Computed values

According to DFT-r2SCAN, Cu substituting for Co at the Σ3 (112)[1-10] symmetric tilt grain boundary in fluorite CoSi2 (0.96 solute atoms per nm²) (remark: not checked against measurements) has a most-stable-site segregation energy, bulk CoSi2 same-site reference, negative when bound of -0.20 eV.